DFT results

| crystal | symmetry | system | method | remark | result |
|---|---|---|---|---|---|
| ordered Mg₀.₅Cd₀.₅I₂ | C2/m | - | PET-OMat-S+D3(BJ) (machine-learned potential) | - | min. optical phonon freq. at Γ (imag. as negative) 45.35 cm^-1 |
| ordered Hf₀.₅Ti₀.₅C | P4/mmm | O dopant on a C site (next to 2 Hf and 4 Ti), 1 in 16 | DFT (PBEsol) | - | density of states N(E) averaged over approximately EF ± 0.4 eV 0.200 states/eV per atom |
| ordered Zr₀.₅Ti₀.₅Si | Pmn2₁ | - | DFT (r2SCAN) | - | bulk modulus K 151 GPa |
| ZnSiAs₂ | R3m | Sb dopant on a Zn site, 1 in 7 | DFT (PBE) | - | density of states N(E) averaged over approximately EF ± 0.4 eV 0.247 states/eV per atom |
| (110)-oriented CuAu-type MgIn surface | - | 9.1 Å film | DFT (PBEsol) | - | mean distance to the closest neighbouring atom 3.147 Å; geometric slab thickness excluding atomic radii 6.999 Å; shortest nearest-neighbor distance 3.147 Å |
| Li₂MnN₂ | P3̄m1 | C dopant on a N site, 12.5% C | r2SCAN+rVV10 | - | calculated largest gap near EF 0.533 eV; calculated energy of the lowest unoccupied state relative to the highest occupied state 0.000 eV |
| Na2Cd3Se2S2 | Cmm2 | - | DFT-LDA | doubtful: it includes the strain energy of another functional's geometry | E_mix (ref. Na₂Cd₃S₄ and Na₂Cd₃Se₄, both P4̄3m) -0.506 meV/atom |
| GeBi₂Te₄ | R3̄m | 2D sheet, 1 layer | HSE03 | - | conduction band minimum below the vacuum level 4.2 eV |